Formula	Symmetry	System	Theory	Remark	Result	measured
Sr3ZrHfSnO9	Amm2	-	revPBE	doubtful: it includes the strain energy of another functional's geometry	heat of formation -2.7 eV per atom	-
MoReS2Te2	Imm2	-	PBEsol	-	density of states within about 0.4 eV of the Fermi energy 0.424 states/eV per atom	-
PtNi3Si4	Pmc21	-	AM05	-	density of states within about 0.4 eV of the Fermi energy 0.288 states/eV per atom	-
Rb2KAsCl3F3	Fmm2	-	PBEsol+D3(BJ)	doubtful: it includes the strain energy of another functional's geometry	heat of formation -2.1 eV per atom	-
theta-Al2O3	C2/m	(100) face, 5.8 Å thick film	PBE	-	surface energy per unit area 0.6 J m-2	Al2O3 (phase not stated): mean surface energy 0.905 J/m² (polycrystal)
KFe2As2 (potassium iron arsenide)	I4/mmm	neutral As on the Fe site, 25-atom supercell	LDA	-	average outward displacement of the defect's nearest neighbors 0.324 angstrom; maximum change in position of a host atom 0.330 angstrom	-
InAl4Sb5 (indium aluminum antimonide)	Imm2	-	PBE	-	cell parameter a 4.463 angstrom; b-axis lattice constant 22.30 angstrom; lattice parameter c 6.304 angstrom; density 4.402 g/cm3; mean nearest-neighbour distance 2.710 angstrom; shortest nearest-neighbor distance 2.693 angstrom	-
GaSe (gallium selenide)	C2/m	free-standing 2D crystal, 3 ML	r²SCAN	-	theoretical lowest direct band-gap energy E_dir 2.099 eV	bulk GaSe (phase not stated): smallest direct gap 2.0 eV (single crystal, 298 K, E0 reflection peak at zone centre, same for both polarizations)
Hf3ZrC4 (hafnium zirconium carbide)	R-3m	neutral C vacancy (next to 3 Hf and 3 Zr), 32-site supercell, all Δμ = 0 relative to the elemental phases	PW91	doubtful: it includes the strain energy of another functional's geometry	E_form 1.5 eV	-
corundum-type In2O3	-	(0001) face, 9.7 Å thick film	PBEsol	-	ionization potential 6.6 eV	In2O3 (Ia-3): ionisation energy 8.15 eV
Al2AsSb	R3m	neutral As-on-Al antisite (next to 3 As and 1 Sb), 28-atom cell	HSE06@PBE	-	theoretical largest eigenvalue gap in the neighborhood of the Fermi level 1.209 eV; theoretical energy gap between occupied and unoccupied states 1.209 eV	-
SiCO4	P2_1	Al incorporated on the C sublattice, substituted fraction x = 1/4	PBEsol	-	cell parameter a 4.631 angstrom; b-axis lattice constant 4.656 angstrom; lattice parameter c 6.381 angstrom; avg. dopant–NN distance (4 neighbors) 1.747 angstrom; per-atom volume change ΔV/V0 15.88 %	-
InBAs2	R3m	(11-20) face, 3.8 Å thick film	revPBE+D3(BJ)	-	EA 4.0 eV	-
α-MgCl2	R-3m	free-standing 2D crystal, 2 ML	r²SCAN+D4	-	EA 1.8 eV	-
MgNiH3 (magnesium nickel hydride)	Pm-3m	-	SCAN	-	theoretical band-gap energy 0.0 eV	-
TiTaSi4 (titanium tantalum silicide)	C2/m	-	PBE	-	theoretical band-gap energy 0.0 eV	-